Calculated properties

clean m-HfO2(001), surface O atom (bonded to 2 Hf; 0.2 Å below the adsorbate-free surface's top heavy atom) beside intact adsorbed Hf(NMe2)4, adsorbed at a surface density of 0.95 × 10¹⁴ per cm² | r²SCAN on r²SCAN+rVV10 geometries (remark: the surface is metastable, as it has a lower form; partly dissociated, with a bond stretched by over 18%; includes a rearrangement of the slab) | ground-state Bader charge of O: -1.25 e | net Bader charge of the core-ionized oxygen atom, core-hole charge included: -0.75 e
dehydrated a-SiO2 surface carrying free OH groups (1.4 per nm²) alongside strained, exposed Si atoms, C atom (in C3H7O; bonded to 3 H and C; one of 2 alike) of reacted iPrOH (split into C3H7O (on Si) and H (on O)), adsorbed at a surface density of 0.69 × 10¹⁴ per cm² | PBEsol ΔSCF on r²SCAN+rVV10 geometries (remark: not checked against measurements; one small patch, and a learned potential made the glass; the surface is metastable, as it has a lower form; other products may be lower) | core-level C 1s binding-energy shift relative to C bonded to 3 H and C in gaseous iPrOH, a mean over 2 such atoms: -0.29 eV